Simulation summary

A Zn atom (neighbours O at 1.94, 1.97 and 1.98 Å; H at 1.62 Å; nearest metal Ga at 2.91 Å; 1.62 Å from the defect) at interstitial H (charge -1; as H on metal; nearest metals Zn at 1.6 Å, Ga at 1.7 Å, Zn at 3.0 Å, Zn at 3.2 Å and Ga at 3.3 Å) in InGaZnO₄ in the amorphous state was studied in r²SCAN (remark: such values missed their lab check; a learned potential made the glass; usually not the lowest form at this charge), where its quadrupole coupling C_Q of ⁶⁷Zn equals -13.2 MHz and its field-gradient asymmetry η equals 0.83.